Simulation summary

crystal	space group	case	method	remark	isotropic part of the ¹³⁹La hyperfine tensor [MHz]	¹³⁹La dipolar hyperfine term A_dip (A∥ = A_iso + 2A_dip) [MHz]
hexagonal La2O3	P-3m1	Si on La's site next to Zr on La's site, charge +1, spin 1/2, about Cs symmetry, nucleus: La with 7 O at 2.37 to 2.65 Å, 3.6 Å from the atom with the most spin, mean of 2 alike	DD-PBE0 on HSE06 geometries	hardly checked against measurements for such a metal; this charge is never the stable one; the isotropic part lacks core polarization	2.56	4.05